DFT results

compound, space group, functional, distance between the nearest nickel and platinum atoms [angstrom], distance between the nearest lanthanum and platinum atoms [angstrom]
La4NiPt3, "Pmm2, #25", r2SCAN, 2.89, 3.02